{"formula": "NiPd2Co2(11-20) surface", "sg": "R3m", "case": "5.2 Å thick", "xc": "DFT (r2SCAN)", "total magnetic moment per atom [μ_B/atom]": 1.04}
{"formula": "alpha-Cu3V2O8", "sg": "P-1", "case": "P substituting for O (site 2 of 4), 1 in 16", "xc": "DFT (LDA)", "remark": "doubtful: it includes the strain energy of another functional's geometry", "substitutional energy [eV]": 3.43}
{"formula": "AlScGa4Y2N8", "sg": "Amm2", "xc": "PET-OMAD-S (machine-learned potential)", "Debye temperature derived from elastic moduli [K]": 475.3}
{"formula": "SnHfGe2O8(010) surface", "sg": "Imm2", "case": "9.9 Å thick", "xc": "DFT (PBEsol)", "CBM depth below vacuum [eV]": 5.55}
{"formula": "HfMg2O4(100) surface", "sg": "C2/m", "case": "10.6 Å thick", "xc": "DFT (LDA)", "theoretical direct band gap [eV]": 4.085}
{"formula": "ZnPd4Ti4(001) surface", "sg": "I4/mmm", "case": "5.7 Å thick", "xc": "DFT (PBEsol)", "theoretical bandgap energy [eV]": 0.00}
{"formula": "TiBiSe2", "sg": "P-6m2", "xc": "DFT (r2SCAN)", "total magnetic moment per atom [μ_B/atom]": 0.22}
{"formula": "MnCuBaSe3(110) surface", "sg": "Cmcm", "case": "7.6 Å thick", "xc": "r2SCAN+rVV10", "remark": "doubtful: it includes the strain energy of another functional's geometry", "γ_surf [J m⁻²]": 0.52}